First-principles data

Crystal; Case; Functional; Remark; Result
interstitial H near the interface of Al2SiO5 on GaN(0001); 2.3 Å into the amorphous Al2SiO5 from interface 2, the N face, (000-1), of GaN against Al2SiO5, bonded to 2 O at charge +1, bonded to 1 Al at charge -1; HISS; "one site in one model; one charge is only metastable; the H stays a proton, with its electrons on the stack's own atoms; the same calculation in HSE06 missed its lab check"; transition level above valence band of GaN (+1/0) 4.76 eV
near-interface N vacancy complexed with 2 H atoms at Al2O3/GaN(0001); 4.1 Å into the GaN from interface 1, the Ga face, (0001), of GaN against Al2O3; TASK; "one site in one model; the same calculation in HSE06 missed its lab check"; "transition level above valence band of GaN (+3/+1) 0.34 eV; transition level above valence band of GaN (+1/-1) 2.78 eV"
N3≡Si• + SH near the polar-face Si3N4/GaN interface; 1.0 Å into the amorphous Si3N4 from interface 2, the N face, (000-1), of GaN against Si3N4; HSE06 hybrid DFT; "one site in one model; a metastable level; the glass itself may hold the carrier; a lower structure may be missing; the passivant also bonds to other atoms; a nearby site is lower; a lower state of another sort isn't counted; this method missed its lab check"; transition level above valence band of GaN (+1/0) 0.68 eV
H interstitial defect near the HfO2–GaN(0001) interface; 0.1 Å into the GaN from interface 2, the N face, (000-1), of GaN against HfO2, bonded to 1 N at charge +1, bonded to 2 Hf at charge -1; r2SCAN meta-GGA; "one site in one model; a metastable level in HSE06; the H stays a proton, with its electrons on the stack's own atoms; the same calculation in HSE06 missed its lab check"; transition level above valence band of GaN (0/-1) 1.37 eV
N vacancy near the interface of SiO2 deposited on the polar faces of GaN; 3.9 Å into the GaN from interface 1, the Ga face, (0001), of GaN against SiO2; r2SCAN meta-GGA; "one site in one model; a metastable level in HSE06; the same calculation in HSE06 missed its lab check"; transition level above valence band of GaN (+3/+2) 0.00 eV
Al vacancy near the interface of Al0.25Ga0.75N strained in-plane to the GaN(0001) lattice; 3.5 Å into the Al0.25Ga0.75N from interface 2, the N face, (000-1), of GaN against Al0.25Ga0.75N, at a site bonded to 4 N; HISS; "one site in one model; a metastable level in HSE06; the defect moves or rebonds away from this site; the same calculation in HSE06 missed its lab check"; transition level above valence band of GaN (+3/+2) 1.49 eV
N vacancy near the interface of Al0.5Ga0.5N strained in-plane to the GaN(0001) lattice; 1.6 Å into the GaN from interface 1, the Ga face, (0001), of GaN against Al0.5Ga0.5N, at a site bonded to 4 Ga; TASK; "one site in one model; a metastable level in HSE06; the same calculation in HSE06 missed its lab check"; transition level above valence band of GaN (+3/+2) 0.01 eV